MnGe4 (Fmmm) by DFT (PBEsol) => N(E) within ~0.4 eV of E_F 0.567 states/eV per atom, largest atomic spin magnetic moment 0.987 μB
MoWTa2Se8 (P-6m2), -0.8% uniaxial strain parallel to [11-20] by r2SCAN+D3(BJ) => N(E) within ~0.4 eV of E_F 0.347 states/eV per atom, ΔE vs. the undeformed cell 0.751 meV atom⁻¹, uniaxial stress (+ tensile, − compressive) -1.356 GPa